Calculations on an O atom (bonded to 1 In and 2 Ga; 3.86 Å from the defect) at an O vacancy (charge +2; the missing O was bonded to 3 In and 1 Zn; nearest metals In at 2.2 Å, In at 2.4 Å, In at 2.8 Å, In at 3.3 Å and Zn at 3.5 Å) in low-density amorphous structure of InGaZnO4 at 5.53 grams per cubic centimetre with r²SCAN (remark: such values missed their lab check; a learned potential made the glass; includes a lasting rearrangement of the glass) yield a ¹⁷O quadrupolar coupling constant C_Q of 6.40 MHz and an asymmetry ηQ of the quadrupole coupling tensor of 0.10. With scalar-relativistic ωB97M-V, we obtain for the O–Ag pair (neutral atoms, isolated) (lowest state identified, atoms colliding head-on, vs. initial relative kinetic energy) (remark: not checked against measurements) a r_min at 1000 eV of 0.4553 Å and a r_min at 3000 eV of 0.2951 Å. With scalar-relativistic LDA, we obtain for the K–Kr pair (neutral atoms, isolated) (energy: CM frame, scattering: classical, potential: repulsive part, state: lowest found) (remark: not checked against measurements) a momentum-transfer cross section at 100 eV of 4.44 Å², a momentum-transfer cross section at 300 eV of 2.51 Å², a momentum-transfer cross section at 1000 eV of 1.19 Å² and a momentum-transfer cross section at 3000 eV of 0.574 Å². Calculations on Sc,Nb-codoped polar orthorhombic ZrO2 (Pca2₁) with 6.25% Sc and 6.25% Nb on the cation sites (fully relaxed, one Zr28Sc2Nb2O64 special quasirandom structure (SQS), single-domain, x_1 along the long axis and x_3 along P, with P referenced to fluorite) with LDA (remark: not checked against measurements) yield a C11 of 395 GPa, a C22 of 389 GPa, a C33 of 371 GPa, a C23 of 131 GPa, a C13 of 124 GPa and a C12 of 161 GPa. Calculations on an unsupported 6-cation-layer (001) slab cleaved from ferroelectric o-HfO2 (Pca21) (polar axis c, with 2 × (OH⁻ added on the positive face and H⁺ added on the negative face) per 26 Å² cell, faces named by its polarization as cut) with r2SCAN+rVV10 (remark: not checked against measurements; the film left that phase as it relaxed, and what it became depends on the search) yield an effective coordination number in cation layer 1, counted from the positively polarized surface of 6.1, an effective coordination number in cation layer 2, counted from the positively polarized surface of 6.7, an effective coordination number in cation layer 3, counted from the positively polarized surface of 6.8, an effective coordination number in cation layer 4, counted from the positively polarized surface of 6.8, an effective coordination number in cation layer 5, counted from the positively polarized surface of 6.7 and an effective coordination number in cation layer 6, counted from the positively polarized surface of 6.1. With ωB97M-V without VV10//ωB97X-D3(BJ), we obtain for gaseous RuOI2 (name: diiodooxoruthenium) (remark: a ground state's spin is unsure) a magnitude of the dipole moment of 0.26 D. With ωB97M-V/SMD//B3LYP-D4, we obtain for the aqueous cleavage of the Si-Ge bond of Si(OH)3-GeH3 (a cluster model of SiGe) by water (3 further explicit waters, in pure water, associative path) (remark: this method missed its lab check; ωB97M-V's barriers for Ge and SiGe are far above those from measured etch rates) an overall free-energy barrier ΔG‡ (25 °C, largest climb from the reactants or any earlier minimum) of 79.6 kJ/mol and a log₁₀(k_TST/s⁻¹) per bond (pure H₂O, 25 °C) of -1.1. With r²SCAN, we obtain for an O atom (bonded to 4 Zn; 3.12 Å from the defect) at interstitial H (charge -1; as a hydroxyl; nearest metals Zn at 2.2 Å, Zn at 2.4 Å, In at 2.6 Å, In at 2.6 Å and In at 2.7 Å) in amorphous In-Zn oxide (In:Zn = 1:1) (remark: such values missed their lab check; a learned potential made the glass; metals trap two of the electrons, and in HSE06 such forms are almost never as stable as charge +1; includes a lasting rearrangement of the glass) a ¹⁷O quadrupolar coupling constant C_Q of -2.65 MHz and an asymmetry ηQ of the quadrupole coupling tensor of 0.82. Calculations on atomic H adsorbed on Ni-terminated δ-Ni2Si(100) (axes b < a < c) precovered with 1.9 (EtCp) per nm² (periodic surface cell of 1.57 square nanometres) with optB88-vdW//rev-vdW-DF2 (remark: the same calculation in rev-vdW-DF2 missed its lab check on clean surfaces) yield a ΔEf (vs. H2(g)) of -0.22 eV. With optB88-vdW on rev-vdW-DF2 geometries, we obtain for an ordered monolayer of the phosphonic acid C11H25O4P (R-PO(OH)2 → RPO3H* + ½ H2, R = 11-hydroxyundecyl) on (110) face of bare tungsten (molecular coverage 4.04 nm⁻², 2 per periodic cell) (remark: not checked against measurements; noisy by about 0.05 eV) a work function of the unfunctionalized surface of 5.07 eV. Calculations on gaseous MnCl(CO)4 (name: tetracarbonylchloromanganese) with ωB97M-V//ωB97X-D3(BJ) (remark: not checked against measurements; the double hybrid and the other functionals disagree) yield a vertical ionization potential of 8.90 eV. With RPBE, we obtain for Cl substituting for Si at the (211) twin boundary in C11b WSi2 (one solute atom per 0.85 nm²) (remark: not checked against measurements) a minimum segregation energy over all sites, relative to a substitutional site in bulk WSi2 (negative if bound) of -1.68 eV.